We ran PBEsol on a (0001)-oriented surface of Fe-Co compound Fe2Co3 (R-3m, #166) (8.1 Å thin film) (remark: doubtful) and found that its magnetocrystalline anisotropy per area of the film (positive for an easy axis) is 1.005 mJ/m².